DFT results

compound; system; theory; total spin population on the B atoms [electrons]; total spin population on the C atoms [electrons]; total spin population on the N atoms [electrons]; total spin population on the O atoms [electrons]
cubic BN; carbon–oxygen defect pair (C_B–O_N), q = +1, S = 1/2, approximately C_3v symmetry; DD-PBE0 on HSE06 geometries; 0.15; 0.68; 0.09; 0.08